trigonal TiSi2C3 in P3m1, No. 156 by vdW-DF3-opt1 (remark: doubtful: it includes the strain energy of another functional's geometry) => formation energy from the elements -0.18 eV/atom